DFT results

With PBEsol on HSE06 geometries, we obtain for a Hf substitutional on Zr paired with a C substitutional on O (Hf_Zr–C_O) in monoclinic zirconium(IV) oxide (charge +1, spin 1/2, on the O site with 3 Zr at a mean 2.09 Å, about C1 symmetry, nucleus: Zr with 7 O at 2.07 to 2.25 Å, 3.06 Å from the atom with the most spin) (remark: the isotropic part is numerically unsure by about 3 MHz; the isotropic part lacks core polarization) an isotropic ⁹¹Zr hyperfine coupling a of -7.20 MHz.
With DD-PBE0 on HSE06 geometries, we obtain for Ag on Hf's site in HfZrO4 (Pc) (polar orthorhombic phase, Hf and Zr in alternate (001) planes, charge 0, spin 1/2, about C1 symmetry, nucleus: Zr with 7 O at 2.02 to 2.27 Å, 2.1 Å from the atom with the most spin) (remark: hardly checked against measurements for such a metal; the isotropic part is numerically unsure by about 3 MHz; the isotropic part lacks core polarization) an isotropic ⁹¹Zr hyperfine coupling a of 11.8 MHz.